First-principles data

compound & space group & system & method & remark & result \\
\hline
KYGeS4 & P21 & P substituting for S (site 3 of 4), 1 in 16 & LDA & - & net μ$_{spin}$ per cell 1 μB; maximum local spin moment 0.251 μB \\
Ag$_{2}$Mg$_{13}$ & P-1 & Li-on-Ag substitution, 1 in every 6 substituted & HSE06 & doubtful & N(E) within ~0.4 eV of E$_{F}$ 0.304 states/eV per atom \\
β-AlNi & - & Pt-on-Al substitution, 1 in every 16 substituted & r²SCAN & - & N(E) within ~0.4 eV of E$_{F}$ 0.436 states/eV per atom \\
BiY$_{4}$Mg$_{3}$(11-20) surface & R-3m & 10.6 Å thick film & WC & - & calculated band gap 0.0 eV \\
InRh$_{2}$P(100) surface & Pmmn & 7.1 Å thick film & LDA & - & N(E) within ~0.2 eV of E$_{F}$ 0.391 states/eV per atom \\
MnMgLi$_{2}$F$_{6}$ & R3 & Pt-on-Li substitution (site 1 of 2), 1 in every 8 substituted & r2SCAN+rVV10 & - & net μ$_{spin}$ per cell 21 μB; maximum local spin moment 4.388 μB \\
HfAuN & - & (010) film, about 10 Å thick (on the ordered crystal's own axes) & rVV10 & - & N(E) within ~0.2 eV of E$_{F}$ 0.311 states/eV per atom \\
ScNbB3 & Cmcm & - & PBEsol & - & wavenumber of the lowest-lying optical phonon at the Brillouin zone centre (negative if imaginary) 164.2 cm⁻¹ \\
Sc$_{5}$As$_{4}$Se & I4/m & neutral Sc vacancy defect (next to 4 As and 2 Se), cell size N$_{atoms}$ = 30 & HISS & - & N(E) within ~0.4 eV of E$_{F}$ 0.056 states/eV per atom \\
KTlO2 & R-3m & In substituting for Tl, 1 in 13 & PBEsol & - & calculated maximum bandgap in the neighbourhood of the Fermi energy 1.016 eV; calculated HOMO-LUMO gap 1.016 eV \\
CoNi3Al3 & Imm2 & (010) surface, 8.8 Å film & PBEsol & - & N(E) within ~0.2 eV of E$_{F}$ 0.837 states/eV per atom; spin polarization around the Fermi energy -31.03 %; maximum local spin moment 1.557 μB \\
Fe3Ir & R-3m & - & PBEsol & - & lattice parameter a 8.150 Å; unit-cell parameter c 2.566 Å \\
NiCaPN(100) surface & P4/nmm & 9.0 Å thick film & PBEsol+DMFT & - & largest persistent d-electron local moment in the paramagnet 0.033 μB; highest instantaneous on-site magnetic moment of the d electrons 0.775 μB; quasiparticle mass enhancement factor m*/m$_{b}$ 1.026 \\
Cd4SeSPo2 & I-4 & - & PBEsol & - & E$_{f}$ -0.4 eV atom⁻¹ \\
ScHfCu & I4mm & (110) surface, 8.9 Å film & r²SCAN & - & mean nearest-neighbour (NN) spacing 2.672 Å; slab thickness d between the centres of the outermost atoms 6.755 Å; minimum distance between any two atoms 2.582 Å \\
alpha-SnO & P4/nmm & Si-on-Sn substitution, 1 in every 16 substituted & rev-vdW-DF2 & - & N(E) within ~0.4 eV of E$_{F}$ 0.077 states/eV per atom \\
PuOCl(100) surface & P4/nmm & 3.9 Å thick film & PBEsol & - & maximum local spin moment 4.157 μB \\
Ga$_{4}$In$_{2}$Te$_{3}$S$_{3}$ & Cm & two-dimensional (2D) nanosheet, 2-layer stack & r2SCAN+D3(BJ) & doubtful & ionization potential (IP) 5.8 eV \\
Ag$_{2}$Pt$_{2}$ScY & Pm & - & PBEsol & - & N(E) within ~0.4 eV of E$_{F}$ 0.501 states/eV per atom; mixing enthalpy with respect to Cmcm YPtAg and Cmcm ScPtAg 19.82 meV atom⁻¹ \\
Ti2S3 & R-3 & Sb substituting for S, 1 in 18 & TM & - & N(E) within ~0.4 eV of E$_{F}$ 0.635 states/eV per atom \\
ZnRh$_{2}$Ge(110) surface & Fm-3m & 4.2 Å thick film & optB88-vdW & doubtful: it includes the strain energy of another functional's geometry & surface energy σ 1.3 J/m^2 \\
Cu$_{3}$NiCo(11-20) surface & R3m & 5.0 Å thick film & AM05 & - & N(E) within ~0.2 eV of E$_{F}$ 1.001 states/eV per atom; spin polarization around the Fermi energy -55.38 %; maximum local spin moment 1.864 μB \\
Al$_{3}$PtCa$_{2}$ & R-3m & Mg-on-Ca substitution, 12.5% Mg-doped & OFR2 & - & N(E) within ~0.4 eV of E$_{F}$ 0.433 states/eV per atom \\
YScIn2N4 & P21/m & (010) surface, 5.0 Å film & HSE06 & - & mean nearest-neighbour (NN) spacing 2.075 Å; slab thickness d between the centres of the outermost atoms 3.698 Å; minimum distance between any two atoms 2.013 Å \\